At the DFT (r2SCAN) level, a Ga atom (bonded to 4 O; 2.62 Å from the defect) at interstitial H (charge -1; as H on metal; nearest metals Ga at 1.7 Å, In at 2.3 Å, Ga at 2.5 Å, Ga at 2.6 Å and Zn at 3.1 Å) in non-crystalline InGaZnO4 formed by cooling at 270 kelvin per picosecond (remark: not checked against measurements; a learned potential made the glass; usually not the lowest form at this charge; without the cell's charged background, about 0.2 eV higher per unit of positive charge; with the core hole its sign may differ) shows a Ga 1s binding energy shift in the initial-state approximation, relative to the Ga mean in the pristine film of -0.22 eV and a Ga 1s binding energy shift in the initial-state approximation, relative to the same atom without the defect of -0.15 eV.

According to DFT (r2SCAN), a Ga atom (bonded to 5 O; 3.92 Å from the defect) at an O vacancy holding two H (charge +2; as one H on metal and a hydroxyl; the missing O was bonded to 4 In; nearest metals In at 2.1 Å, In at 2.3 Å, In at 2.6 Å, In at 2.6 Å and In at 3.3 Å) in amorphous multicomponent oxide with In, Ga and Zn cations in a mole ratio of 4:2:3 (remark: not checked against measurements; a learned potential made the glass; without the cell's charged background, about 0.2 eV higher per unit of positive charge; with the core hole its sign may differ) has a Ga 1s binding energy shift in the initial-state approximation, relative to the Ga mean in the pristine film of -0.06 eV and a Ga 1s binding energy shift in the initial-state approximation, relative to the same atom without the defect of 0.10 eV.

According to DFT (r2SCAN), a Ga atom (bonded to 4 O; 2.46 Å from the defect) at interstitial H (charge -1; as H on metal; nearest metals Ga at 1.6 Å, Ga at 2.2 Å, Ga at 2.5 Å, Ga at 2.6 Å and Ga at 3.2 Å) in glassy Ga2O3 (remark: not checked against measurements; a learned potential made the glass; usually not the lowest form at this charge; includes a lasting rearrangement of the glass; without the cell's charged background, about 0.2 eV higher per unit of positive charge; with the core hole its sign may differ) has a Ga 1s binding energy shift in the initial-state approximation, relative to the Ga mean in the pristine film of -0.06 eV and a Ga 1s binding energy shift in the initial-state approximation, relative to the same atom without the defect of -0.13 eV.

According to DFT (r2SCAN), a Ga atom (bonded to 5 O; to 6 O without the defect; 3.03 Å from the defect) at interstitial H (charge -1; as a hydroxyl; nearest metals Ga at 2.4 Å, In at 2.5 Å, In at 2.8 Å, Ga at 2.9 Å and Ga at 3.0 Å) in amorphous In-Ga mixed oxide with a molar In-to-Ga ratio of 1:2 (remark: not checked against measurements; a learned potential made the glass; it may ionize in a larger cell; metals trap two of the electrons, and in HSE06 such forms are almost never as stable as charge +1; without the cell's charged background, about 0.2 eV higher per unit of positive charge; with the core hole its sign may differ) has a Ga 1s binding energy shift in the initial-state approximation, relative to the Ga mean in the pristine film of 0.03 eV and a Ga 1s binding energy shift in the initial-state approximation, relative to the same atom without the defect of 0.16 eV.

According to DFT (r2SCAN), a Ga atom (bonded to 4 O; to 5 O without the defect; 3.01 Å from the defect) at interstitial H (charge -1; as H on metal; nearest metals In at 1.8 Å, In at 2.1 Å, Zn at 2.2 Å, Zn at 2.8 Å and Ga at 3.0 Å) in amorphous In-Ga-Zn oxide (In:Ga:Zn = 4:1:1) (remark: not checked against measurements; a learned potential made the glass; the structure isn't a minimum in HSE06; usually not the lowest form at this charge; without the cell's charged background, about 0.2 eV higher per unit of positive charge; with the core hole its sign may differ) has a Ga 1s binding energy shift in the initial-state approximation, relative to the Ga mean in the pristine film of 0.33 eV and a Ga 1s binding energy shift in the initial-state approximation, relative to the same atom without the defect of 0.08 eV.

At the DFT (r2SCAN) level, a Ga atom (bonded to 5 O; to 4 O without the defect; 3.91 Å from the defect) at interstitial H (charge -1; as a hydroxyl; nearest metals In at 2.5 Å, In at 2.6 Å, In at 2.6 Å, Ga at 2.9 Å and In at 3.0 Å) in amorphous multicomponent oxide with In, Ga and Zn cations in a mole ratio of 1:2:1 (remark: not checked against measurements; a learned potential made the glass; it may ionize in a larger cell; metals trap two of the electrons, and in HSE06 such forms are almost never as stable as charge +1; includes a lasting rearrangement of the glass; without the cell's charged background, about 0.2 eV higher per unit of positive charge; with the core hole its sign may differ) shows a Ga 1s binding energy shift in the initial-state approximation, relative to the Ga mean in the pristine film of 0.08 eV and a Ga 1s binding energy shift in the initial-state approximation, relative to the same atom without the defect of -0.16 eV.

At the DFT (r2SCAN) level, a Ga atom (bonded to 5 O; 2.77 Å from the defect) at interstitial H (charge -1; as H on metal; nearest metals Ga at 1.6 Å, Ga at 2.5 Å, Ga at 2.8 Å, Ga at 3.0 Å and Ga at 3.3 Å) in amorphous Ga-Zn mixed oxide with a molar Ga-to-Zn ratio of 5:1 (remark: not checked against measurements; a learned potential made the glass; usually not the lowest form at this charge; without the cell's charged background, about 0.2 eV higher per unit of positive charge; with the core hole its sign may differ) shows a Ga 1s binding energy shift in the initial-state approximation, relative to the Ga mean in the pristine film of -0.56 eV and a Ga 1s binding energy shift in the initial-state approximation, relative to the same atom without the defect of -0.18 eV.

According to DFT (r2SCAN), a Ga atom (bonded to 4 O; 3.64 Å from the defect) at interstitial H (charge -1; as a hydroxyl; nearest metals Ga at 2.5 Å, Zn at 2.5 Å, Ga at 2.6 Å, In at 3.0 Å and Zn at 3.4 Å) in amorphous multicomponent oxide with In, Ga and Zn cations in a mole ratio of 1:3:2 (remark: not checked against measurements; a learned potential made the glass; metals trap two of the electrons, and in HSE06 such forms are almost never as stable as charge +1; without the cell's charged background, about 0.2 eV higher per unit of positive charge; with the core hole its sign may differ) has a Ga 1s binding energy shift in the initial-state approximation, relative to the Ga mean in the pristine film of -0.12 eV and a Ga 1s binding energy shift in the initial-state approximation, relative to the same atom without the defect of -0.18 eV.

According to DFT (r2SCAN), a Ga atom (neighbours O at 1.77, 1.78 and 1.83 Å; nearest metal Ga at 2.90 Å; 2.96 Å from the defect) at an O vacancy (charge +2; the missing O was bonded to 1 In, 1 Ga and 2 Zn; nearest metals Zn at 2.4 Å, In at 2.5 Å, Zn at 2.7 Å, Zn at 2.9 Å and Ga at 3.0 Å) in amorphous multicomponent oxide with In, Ga and Zn cations in a mole ratio of 1:1:2 (remark: not checked against measurements; a learned potential made the glass; includes a lasting rearrangement of the glass; without the cell's charged background, about 0.2 eV higher per unit of positive charge; with the core hole its sign may differ) has a Ga 1s binding energy shift in the initial-state approximation, relative to the Ga mean in the pristine film of 1.08 eV and a Ga 1s binding energy shift in the initial-state approximation, relative to the same atom without the defect of 1.07 eV.